DFT results

At the r²SCAN+rVV10 with PBEsol's Born charges and ε∞ level, Ruddlesden-Popper Sr5Ti4O13 with 1 Sn for Ti in 2 formula units (stress-free, space group C2, the ideal Ruddlesden-Popper cell's axes a ≤ b, single domain at 0 K and fixed strain) (remark: this method missed its lab check; a very soft mode makes the permittivity uncertain along one axis; functionals disagree on whether it's polar) shows a mean static permittivity of 202, a static permittivity along a of 277, a static permittivity along b of 279 and a static permittivity along c of 48.8.
At the r²SCAN level, monoclinic (P21/c) Hf0.75Zr0.25O2 with Ti on 6.25% of the cation sites (stress-free, one quasi-random Hf23Zr7Ti2O64 cell) shows a mean static permittivity (at fixed strain) of 19.4, a lowest principal static permittivity (at fixed strain) of 15.7, a middle principal static permittivity (at fixed strain) of 20.2 and a highest principal static permittivity (at fixed strain) of 22.5.
According to LDA, a periodic (110) heterostructure of alternating BaTiO₃ and BaSnO₃ perovskite layers (1 and 1 cation planes in alternation, σ = 0 cell, space group P4mm, pc a ≤ b, monodomain, clamped, 0 K) (remark: the same calculation in r2SCAN+rVV10 missed its lab check) has a mean static permittivity of 27.3, a static permittivity normal to the layers of 29.9, a static permittivity along a of 29.9, a static permittivity along b of 29.9 and a static permittivity along c of 22.3.
According to PBEsol, HfO₂ with the monoclinic P21/c structure and dual cation substitution by La (6.25%) and W (3.12%) (cell and ions relaxed to zero stress, single Hf₂₉La₂WO₆₄ SQS cell) has a mean static permittivity (at fixed strain) of 19.8, a lowest principal static permittivity (at fixed strain) of 16.0, a middle principal static permittivity (at fixed strain) of 20.6 and a highest principal static permittivity (at fixed strain) of 23.0.
At the r²SCAN+rVV10 with PBEsol's Born charges and ε∞ level, perovskite SrTiO₃:Ba,Zr (1 Ba_Sr + 1 Zr_Ti per 8 f.u.) (one quasi-random cell, stress-free, space group R3, pseudocubic axes a ≤ b ≤ c, single domain at 0 K and fixed strain) (remark: this method missed its lab check; the cell is polar, so this may be a frozen ferroelectric's response; omits the quantum motion that keeps real SrTiO3 non-polar) shows a mean static permittivity of 90.2, a static permittivity along a of 90.2, a static permittivity along b of 90.2 and a static permittivity along c of 90.2.
At the r²SCAN+rVV10 level, t-Hf₀.₅Zr₀.₅O₂:Li (P42/nmc) with 6.25% Li on the cation sublattice and 4.69% charge-compensating V_O on the O sublattice (cell and ions relaxed to zero stress, single Hf₁₅Zr₁₅Li₂O₆₁ SQS cell) (remark: this method missed its lab check; the tetragonal cell is distorted, and is tetragonal only on average; the cell is held, and may deform if free; nearer to cubic than to tetragonal) shows a mean static permittivity (at fixed strain) of 36.7, a lowest principal static permittivity (at fixed strain) of 30.3, a middle principal static permittivity (at fixed strain) of 34.7 and a highest principal static permittivity (at fixed strain) of 45.0.
At the LDA level, (In, Sb) co-doped rutile TiO₂ with 1 In and 1 Sb on Ti sites in 16 formula units (lowest-total-energy arrangement found, relaxed lattice and positions, Fmm2, b ≥ a in ideal rutile axes, uniform single domain at 0 K, cell held fixed) (remark: the same calculation in r2SCAN+rVV10 missed its lab check; the rutile cell can't hold a distortion that may lower it; a very soft mode makes the permittivity uncertain along one axis; functionals disagree over twofold along one direction; functionals disagree on whether it's polar; the cell is polar, so this may be a frozen ferroelectric's response; undoped rutile TiO2 comes out much too soft) shows a mean static permittivity of 790, a static permittivity along a of 990, a static permittivity along b of 990 and a static permittivity along c of 402.
At the PBEsol level, polar o-Hf₀.₅Zr₀.₅O₂ co-doped on the cation sublattice with Sr (6.25%) and Nb (12.5%) (cell and ions relaxed to zero stress, single Hf₁₃Zr₁₃Nb₄Sr₂O₆₄ SQS cell) shows a mean static permittivity (at fixed strain) of 29.0, a static permittivity along the long axis a (at fixed strain) of 23.6, a static permittivity along b (at fixed strain) of 33.4 and a static permittivity along the polar axis c (at fixed strain) of 30.1.